DFT results

formula, symmetry, case, method, result
RuAl (ruthenium monoaluminide), Pm-3m, "interstitial N paired with Ti substituting for Al, CsCl type structure, 108-site supercell", DFT-r2SCAN, Ti-N distance (in the most stable configuration found) 1.88 Å
gas-phase ligand exchange Ti(N(CH3)2)2Cl2 + Si2H6 → TiH(N(CH3)2)Cl2 + CH3N(CH3)SiH2SiH3, -, -, ωB97X-D3(BJ), Ti-N distance (reacting bond in the first reactant) 1.84 Å; Ti-N Mayer bond order (reacting bond in the first reactant) 1.15; Hirshfeld charge on the Ti in the first reactant 0.45 e; Si-H distance (reacting bond in the second reactant) 1.49 Å; Si-H Mayer bond order (reacting bond in the second reactant) 0.95; Hirshfeld charge on the Si at the reaction site in the second reactant 0.2 e